Simulation summary

r²SCAN + spin-orbit coupling gives AgBiCr2O8 in I-4 a SOC-induced valence-band spin splitting of 96 meV and a conduction-band spin splitting of 65 meV.
r²SCAN + spin-orbit coupling predicts that ZrCs2P2 in Ibam has a SOC-induced valence-band spin splitting of 0.00 meV, a valence-band spin-splitting strength αv of 0.00 eV Å, a conduction-band spin splitting of 0.00 meV and a spin-splitting coefficient αCB of 0.00 eV Å.
r²SCAN + spin-orbit coupling gives C24H28N4O4 in P-1 a SOC-induced valence-band spin splitting of 0.00 meV, a valence-band spin-splitting strength αv of 0.00 eV Å, a conduction-band spin splitting of 0.00 meV and a spin-splitting coefficient αCB of 0.00 eV Å.
r²SCAN + spin-orbit coupling gives KAuS2O8 in P-1 a SOC-induced valence-band spin splitting of 0.00 meV, a valence-band spin-splitting strength αv of 0.00 eV Å, a conduction-band spin splitting of 0.00 meV and a spin-splitting coefficient αCB of 0.00 eV Å.
r²SCAN + spin-orbit coupling predicts that CrPb3O6 in Cmc21 has a SOC-induced valence-band spin splitting of 3 meV and a conduction-band spin splitting of 63 meV.
r²SCAN + spin-orbit coupling predicts that Ca3Na3IO8 in R-3m has a SOC-induced valence-band spin splitting of 0.00 meV, a valence-band spin-splitting strength αv of 0.00 eV Å, a conduction-band spin splitting of 0.00 meV and a spin-splitting coefficient αCB of 0.00 eV Å.
r²SCAN + spin-orbit coupling predicts that C3H7ClN6 in C2/m has a SOC-induced valence-band spin splitting of 0.00 meV, a valence-band spin-splitting strength αv of 0.00 eV Å, a conduction-band spin splitting of 0.00 meV and a spin-splitting coefficient αCB of 0.00 eV Å.
r²SCAN + spin-orbit coupling gives PdAg2Br2Cl2 in Cmce a SOC-induced valence-band spin splitting of 0.00 meV, a valence-band spin-splitting strength αv of 0.00 eV Å, a conduction-band spin splitting of 0.00 meV and a spin-splitting coefficient αCB of 0.00 eV Å.